According to HSE, the lead titanium fluoride Pb2TiF8 (C2/m) has a calculated band-gap energy of 4.65 eV.
At the r2SCAN+U shifted to the HSE06 gap level, the lead nickel fluoride PbNi2F6 (P-31m) shows an ordinary refractive index at 589 nm of 1.64 and an index of refraction along c at a wavelength of 589 nm of 1.65.
At the r²SCAN level, the potassium sodium scandium fluoride K2NaScF6 (I4/m) shows a mean Bader basin volume V_Bader of K of 19.2 Å³, a mean Bader basin volume V_Bader of Na of 7.6 Å³, a mean Bader basin volume V_Bader of Sc of 8.0 Å³ and a mean Bader basin volume V_Bader of F of 15.9 Å³.
At the r²SCAN level, the Ni-Pd-Ga compound Ni2PdGa3 (P4/mmm) shows a Re ε_r at 633 nm wavelength of 1.3 and an ε_2 at 633 nm of 9.4.